DFT results

1. Cu3AlIn2O6 (#12): PBE+D3 CBM effective mass 0.54 m_0
2. CdTeMoO6 (#113), freestanding sheet, thickness of 2 layers: r²SCAN+D3(BJ) CBM effective mass 1.09 m_0